compound  space group  case  method  result
tantalum(V) nitride  Cmcm  -0.8% equibiaxial strain in (001)  DFT (PBE)  longest N–neighbour distance in the first coordination sphere 2.262 Å; out-of-plane strain normal to (001) 0.629 %
γ-triphosphorus pentanitride  -  -2.4% equibiaxial strain in (001)  DFT-LDA  longest N–neighbour distance in the first coordination sphere 1.714 Å; out-of-plane strain normal to (001) 0.800 %
ZrTi5N6  C2/m  -1% biaxial strain in the (001) plane  DFT (PBE)  longest N–neighbour distance in the first coordination sphere 2.224 Å; out-of-plane strain normal to (001) 0.580 %
Ti6CN5  P2/m  uniaxial [010] strain of -1.5%  DFT (r2SCAN)  longest N–neighbour distance in the first coordination sphere 2.158 Å; avg. transverse strain εT 0.353 %
Ge2SiN4  P21/m  +2% equibiaxial strain in (001)  DFT-LDA  longest N–neighbour distance in the first coordination sphere 1.858 Å; out-of-plane strain normal to (001) -1.574 %
LaHfNO2  I212121  -  DFT (r2SCAN)  longest N–neighbour distance in the first coordination sphere 2.069 Å
Zr3N2O3  Cmc21  -0.75% equibiaxial strain in (001)  DFT (r2SCAN)  longest N–neighbour distance in the first coordination sphere 2.234 Å; out-of-plane strain normal to (001) 0.582 %
BaCaNI  Pmm2  at 1 GPa  DFT (PBEsol)  longest N–neighbour distance in the first coordination sphere 2.516 Å; ΔV/V0 -3.053 %
Ti2CN  Pmm2  -  DFT (PBE)  longest N–neighbour distance in the first coordination sphere 2.188 Å
HfZrTiN3  Imm2  uniaxial [100] strain of +0.75%  DFT (PBEsol)  longest N–neighbour distance in the first coordination sphere 2.284 Å; avg. transverse strain εT -0.194 %
Sc4In3N7  C2/m  uniaxial [010] strain of -2%  DFT (PBE)  longest N–neighbour distance in the first coordination sphere 2.378 Å; avg. transverse strain εT 0.610 %
In3AlN4  Cm  +0.75% equibiaxial strain in (001)  DFT (r2SCAN)  longest N–neighbour distance in the first coordination sphere 2.226 Å; out-of-plane strain normal to (001) -0.689 %
GeSi5N8  Pm  -0.8% equibiaxial strain in (010)  DFT-LDA  longest N–neighbour distance in the first coordination sphere 1.815 Å; out-of-plane strain normal to (010) 0.368 %
Sc4AlInN6  C2/m  -0.5% uniaxial strain along [010]  DFT (PBEsol)  longest N–neighbour distance in the first coordination sphere 2.398 Å; avg. transverse strain εT 0.105 %
ScInN2  Pm  +1.5% uniaxial strain along [100]  DFT (PBEsol)  longest N–neighbour distance in the first coordination sphere 2.353 Å; avg. transverse strain εT -0.345 %
sinoite (disilicon dinitride oxide)  -  uniaxial [010] strain of +1.2%  DFT (PBE)  longest N–neighbour distance in the first coordination sphere 1.747 Å; avg. transverse strain εT -0.210 %